Computed values

* monoclinic InGa2AlAs4 (Pm), neutral gallium-on-aluminum antisite defect, pure-element reservoirs, 32-atom supercell: PBE+D3(BJ) (remark: doubtful: it includes the strain energy of another functional's geometry) defect formation energy 0.22 eV
* Sr2HfZrO6 (I4/m), (100) surface, 8.6 Å film: GGA-PBEsol electron affinity 2.21 eV
* hexagonal GaTe (P63/mmc): LDA (remark: doubtful) density of states within about 0.2 eV of the Fermi level 0.016 states/eV per atom
* TiSiC2 (R3m), (11-20) surface, 6.4 Å film: GGA-PBE mean distance to the nearest neighbour 1.885 Å, distance between the film's outermost nuclei 5.013 Å, shortest distance between two atoms 1.816 Å
* cubic Fe3AlH (Pm-3m): GGA-PBEsol lattice constant a 3.649 Å
* orthorhombic Sb2Se3 (Pnma), 2D sheet, 1-layer slab: PET-OMAD-S+D3(BJ) (machine-learned potential) energy of formation -0.05 eV per atom
* Mn3Ge (P63/mmc): MACE-MPA-0 (machine-learned potential) energy of formation -0.11 eV per atom
* tetragonal ordered Hf0.75Zr0.25O2 (I-42m): GGA-PBE static permittivity 139.6
* trigonal Te (P3121), neutral Te vacancy, 27-atom cell, from the pure elements: SevenNet-l3i5+D3(BJ) (machine-learned potential) defect formation energy 0.53 eV [measured: Te (P3121): vacancy formation energy 0.8 eV (single crystal, approximate, from quenched-in acceptor concentration attributed to vacancies, quenching)]
* monoclinic In2Ga2S3Se (Pm), cadmium substitutional on indium (next to 1 Ga, 2 S and 1 Se), substitution level 1/8: GGA-PBE substitution energy 1.04 eV
* tetragonal rutile SnO2, phosphorus substitutional on oxygen, substitution level 1/16: GGA-PBEsol substitution energy 6.13 eV
* orthorhombic ordered Ga0.2Al0.8Sb (100) surface (Imm2), thickness t = 4.3 Å: GGA-PBEsol ionization potential 5.09 eV
* rhombohedral InCu3O2 (0001) surface (R-3m), thickness t = 6.5 Å: GGA-PBEsol calculated band gap 1.11 eV
* trigonal ZrWC (11-20) surface (P3m1), thickness t = 4.7 Å: GGA-PBEsol density of states within about 0.2 eV of the Fermi level 0.619 states/eV per atom
* CdHgS2 (Pca21), (100) surface, 3.6 Å film: LDA ionization potential 5.77 eV
* tetragonal Ti2CN (110) surface (P4/mmm), thickness t = 6.4 Å: GGA-PBEsol surface energy 1.66 J/m²